monoclinic Ga3AsP2O12 in No. 5, ε_biax = +0.8% in the (100) plane by r2SCAN meta-GGA => average volume per atom 13.3 Å³ per atom
trigonal ordered RuNiSi0.5Ge0.5 in No. 156 by DFT (PBE) => density 9.242 g/cm^3, average distance from each atom to its closest neighbor 2.446 Å, a 4.108 Å, lattice parameter c 5.167 Å, mean distance between the Ru site and its first-shell neighbors 2.674 Å